A Cl atom (bonded to Mo; one of 2 alike) of intact adsorbed MoO2Cl2 on partially F-terminated AlN(0001) (three F to every four top Al atoms) (surface coverage 1.00 nm⁻²) was studied in HSE06 ΔSCF on r2SCAN+rVV10 geometries (remark: not checked against measurements; the slab has an unscreened polarization field; a bond of the surface opens; less sure, as electrons probably drifted into a level that the hole pulls down), where its Cl 2p3/2 binding energy shift relative to Cl bonded to Mo in gas-phase MoO₂Cl₂ equals -0.58 eV.
A Cl atom (bonded to Al, and to Al of the surface; Cl-Al 2.61 Å, Cl-surface Al 2.18 Å) of intact adsorbed AlCl3 on bare amorphous Al₂O₃ substrate (surface coverage 0.90 nm⁻²) was studied in HSE06 ΔSCF on r2SCAN+rVV10 geometries (remark: not checked against measurements; one small patch, and a learned potential made the glass; partly dissociated, with a bond stretched by over 18%; a bond of the surface opens), where its Cl 2p3/2 binding energy shift relative to Cl bonded to Al in gas-phase AlCl₃ equals -0.93 eV.
A Cl atom (bonded to O of the surface) of reacted Cl2 (split into Cl (on O) and Cl (on Ga)) on bare (010) face of beta-Ga₂O₃ (surface coverage 0.73 nm⁻²) was studied in r2SCAN ΔSCF on r2SCAN+rVV10 geometries (remark: not checked against measurements; the surface is metastable, as it has a lower form; other products may be lower; less sure, as electrons probably drifted into a level that the hole pulls down), where its Cl 2p3/2 core-level shift with respect to Cl bound to another Cl in gaseous Cl₂ equals -0.64 eV and its final-state contribution to the Cl 2p3/2 core-level shift relative to Cl bonded to Cl in gas-phase Cl₂ equals -2.18 eV.
Within HSE06 ΔSCF on r2SCAN+rVV10 geometries, a Cl atom (in a molecule with no bond to the surface; bonded to Hf; one of 2 alike) of intact adsorbed HfCp2Cl2 on OH-terminated α-cristobalite SiO₂(101) bearing 4.9 single Si–OH groups per square nanometer (surface coverage 0.61 nm⁻²) (remark: not checked against measurements) is found to have a core-level Cl 2p3/2 binding-energy shift (relative to Cl bonded to Hf in gaseous HfCp2Cl2) of 0.07 eV.
Within r2SCAN ΔSCF on r2SCAN+rVV10 geometries, a Cl atom (in Cl3Zr; bonded to Zr; one of 3 alike) of the adsorbed product of the step O-H* + ZrCl4 → O-ZrCl3* + HCl on (OH + H)/Ge(100)-(2×1) (one pair per dimer, all OH on one side of the row) (surface coverage 0.78 nm⁻²) (remark: not checked against measurements; the product may have lower forms) is found to have a Cl 2p3/2 binding energy shift relative to Cl bonded to Zr in gas-phase ZrCl₄ of -3.12 eV, an initial-state contribution to the Cl 2p3/2 core-level shift relative to Cl bonded to Zr in gas-phase ZrCl₄ of -1.42 eV and a Cl 2p3/2 BE shift due to final-state effects, referenced to Cl bound to Zr in ZrCl₄ vapor of -1.70 eV.
Within PBEsol ΔSCF on r2SCAN+rVV10 geometries, a Cl atom (bonded to Si of the surface) of reacted TiCl4 (split into Cl3Ti (on Ge and Si) and Cl (on Si)) on bare Si₀.₅Ge₀.₅(100) slab with surface dimers buckled in a p(2 × 2) pattern (surface coverage 0.82 nm⁻²) (remark: not checked against measurements; one random arrangement of the alloy; other products may be lower) is found to have a Cl 2p3/2 binding energy shift relative to Cl bonded to Ti in gas-phase TiCl₄ of -2.44 eV.
A Cl atom (bonded to Ti; one of 2 alike) of intact adsorbed TiCl4 on hydroxylated monoclinic ZrO₂ (1̄11) facet with 4.5 μ-OH groups per nm² (surface coverage 0.75 nm⁻²) was studied in PBEsol ΔSCF on r2SCAN+rVV10 geometries (remark: not checked against measurements; a bond of the surface opens), where its Cl 2p3/2 binding energy shift relative to Cl bonded to Ti in gas-phase TiCl₄ equals -3.13 eV.
A Cl atom (bonded to Hf, and to Si of the surface; one of 2 alike) of intact adsorbed HfCl4 on bare (101̄0) face of beta-Si₃N₄ (surface coverage 0.76 nm⁻²) was studied in r2SCAN ΔSCF on r2SCAN+rVV10 geometries (remark: not checked against measurements; partly dissociated, with a bond stretched by over 18%; at best metastable, as a reacted form is lower), where its Cl 2p3/2 binding energy shift relative to Cl bonded to Hf in gas-phase HfCl₄ equals 0.08 eV, its initial-state contribution to the Cl 2p3/2 core-level shift relative to Cl bonded to Hf in gas-phase HfCl₄ equals 1.27 eV and its Cl 2p3/2 BE shift due to final-state effects, referenced to Cl bound to Hf in HfCl₄ vapor equals -1.19 eV.